Calculated properties

SiO2 on Si(001) (model 2), Si dangling bond (backed by three Si, a model of the Pb1 centre) near the interface, 1.1 Å into the Si from interface 2, Fermi level at the VBM of Si, against H2 molecules by r²SCAN (remark: one site in one model; not checked against measurements) -> E_form(q = +1) with respect to the H-passivated site 1.16 eV, E_form(q = 0) with respect to the H-passivated site 0.99 eV, E_form(q = -1) with respect to the H-passivated site 1.85 eV